Computed values

At the optB88-vdW on rev-vdW-DF2 geometries level, an ordered monolayer of the alcohol C18H38O (R-OH → RO* + ½ H2, R = octadecyl) on bare Pt(111) surface (molecular coverage 3.75 nm⁻², 1 per periodic cell) (remark: this kind of calculation missed its lab check; such changes were mostly too negative; noisy by about 0.05 eV) shows a work function change upon coating of -1.06 eV.
According to hybrid DFT (HSE06), the (W_Hf–H_i) defect complex in m-hafnium(IV) oxide (spin-polarized, total moment 0 μB at charge state +3 and 1 μB at charge state +2) (remark: the pair isn't bound at some charges; such barriers missed their lab check, and real ones can be far lower) has a Marcus-theory energy barrier to electron capture, initial charge +3 of 1.29 eV.
At the LDA on r²SCAN+rVV10 geometries level, the 4-cation-layer brookite TiO2(210) slab in vacuum (indexed in a 9.2 × 5.4 × 5.1 Å basis, double-sided H2O adsorption, 4 per side per 73 Å² cell) (remark: the same calculation in r2SCAN+rVV10 missed its lab check) shows a specific surface energy (mean of both faces, relative to the crystal and free H2O at 0 K) of -0.32 J m⁻² and a ΔE per adsorbed H2O with respect to the clean film (negative when adsorption is favored) of -1.463 eV.
According to rev-vdW-DF2, the step NH3* + Cl* -> NH2* + HCl* over Al-terminated D0₂₃ ZrAl3(110) (remark: this method missed its lab check) has an ETS − EIS, with the reactants adsorbed separately as the initial state of 1.55 eV.
At the DFT (r2SCAN) level, an extra Re atom in amorphous Ni55W45 (relaxed from the largest voids, mean over sites) (remark: this method missed its lab check; a learned potential made the glass; other atoms move most in some hops; single hops understate the barrier to diffusion) shows a lowest single-hop migration barrier of 2.62 eV.
According to transition-state theory on HSE06-D3(BJ)//r²SCAN+rVV10 with a ωB97M-V cluster correction, the reaction Si3H8(g) → Si2H5* + SiH3* (dissociative adsorption) at the two atoms of one dimer (bare Ge and bare Ge) on otherwise Cl-saturated Ge(001)(2×1) (2.56 nm² slab cell) (remark: r2SCAN+rVV10 missed its lab check on barriers; one fragment hasn't reached its own site) has a log10(rate/s⁻¹) per free site from the gas at 1 Torr, 400 °C of 4.0, a log10(rate/s⁻¹) per free site from the gas at 1 Torr, 500 °C of 3.4, a log10 of the rate constant in s⁻¹ from the adsorbed state at 300 °C of 7.8, a log10 of the rate constant in s⁻¹ from the adsorbed state at 400 °C of 8.4 and a log10 of the rate constant in s⁻¹ from the adsorbed state at 500 °C of 8.8.
According to ωB97M-V//ωB97X-D3(BJ), an intermediate formed when MoH(O)2Br undergoes gas-phase ligand exchange with AlH3 to yield MoH2(O)2 and AlH2Br (singlet, containing the reactant's Mo–Br bond and the product's Mo–H bond but no other reacting bond) (remark: not checked against measurements) has a ΔH(298 K) relative to separated reactants of -182.2 kJ/mol.
At the ωB97X-D3(BJ) level, the gas-phase protolysis TiCpCl3 + HI → TiCpCl2I + HCl shows a molar activation entropy from infinitely separated reactants along the singlet reaction path at 1 bar and 298 K of -164.0 J/(mol K) and a change in zero-point energy on going from the free reactants to the singlet transition state of -1.6 kJ/mol.
According to DFT (PBEsol), diffusion of fluorine in bulk copper (remark: the same calculation in r2SCAN missed its lab check) has an E(substitutional F) − E(most stable F state there) of 0.00 eV, an energy of the F_Cu–v_Cu pair above the most favourable F configuration there of 0.59 eV and a ΔE(F_i) relative to the most stable F state there of 1.00 eV.
At the rev-vdW-DF2 level, hfac adsorbed on Al/Cu-terminated η2-CuAl(001) (axes b < c < a) (hfac: hexafluoroacetylacetonate) (remark: some starts fell apart, so it may be short-lived) shows a d_min(O–Al), adsorbate O to surface Al of 1.75 Å, a d_min(C–Al), adsorbate C to surface Al of 2.13 Å, a largest O-C bond length inside the adsorbate of 1.40 Å, a r_max(C–C), adsorbate-internal bonds of 1.52 Å and a largest C-F bond length inside the adsorbate of 1.40 Å.
At the r²SCAN ΔSCF on r²SCAN+rVV10 geometries level, an O atom (in CO2; bonded to C) of reacted CO2 (inserted into a surface Si-Si bond) on Si(100)-(2×1), with one F on each dimer atom (coverage 0.85 per nm²) (remark: not checked against measurements; other products may be lower) shows an O 1s CLS in the initial-state approximation, relative to O bonded to C in isolated CO2 molecules of -0.80 eV.
At the PBEsol on HSE06 geometries level, Sc_Si in sinoite (disilicon dinitride oxide) (charge 0, spin 1/2, about C1 symmetry, nucleus: Si with 1 O at 1.62 Å and 3 N at 1.71 to 1.75 Å, 1.75 Å from the atom with the most spin) shows a N↑ − N↓ in the atom's Voronoi cell of 0.001 electrons.
At the BEEF-vdW on rev-vdW-DF2 geometries level, an ordered monolayer of the phosphonic acid C4H11O3P (R-PO(OH)2 → RPO3* + H2, R = butyl) on bare Ag(111) (3.97 molecules per nm², 2 per cell) (remark: this kind of calculation missed its lab check; such changes were mostly too negative) shows a work function change upon coating of 0.83 eV.
At the DFT (r2SCAN) level, interstitial O next to a vacancy of Ni in Ni2Si (Pnma) (vacancy on the 4c Ni site whose nearest neighbor is Si at 2.32 Å) shows an Ω_rel (supercell size: 192 sites) of 4.5 Å^3, a minimum interatomic distance between the defect atom and Si of 1.71 Å, a d(O–vac) of 1.57 Å and a Bader charge of the O defect atom of -1.62 e.
At the RPBE level, F diffusion along the [1-210] symmetric tilt boundary with a (20-21) boundary plane in hcp Ru (remark: the same calculation in r2SCAN missed its lab check) shows an E(substitutional F) − E(most stable F state there) of 0.00 eV, an energy of the F_Ru–v_Ru pair above the most favourable F configuration there of 0.98 eV and a ΔE(F_i) relative to the most stable F state there of 1.38 eV.
At the r²SCAN on HSE06 geometries level, Al on Si's site next to P on Si's site in HfSiO4 (I41/amd) (charge +1, spin 1/2, about Cs symmetry, nucleus: P with 4 O at 1.54 Å, part of the defect, 5.23 Å from the atom with the most spin) shows a N↑ − N↓ in the atom's Voronoi cell of 0.000 electrons.